compound, symmetry, functional, remark, "E_mix (ref. In4AlAsSb4 and Ga4AlAsSb4, both R3m) [meV/atom]"
InGa7Al2As2Sb8, Pm, HSE06, doubtful: it includes the strain energy of another functional's geometry, 9.815
In3GaAlAsSb4, Pm, r2SCAN, -, 15.62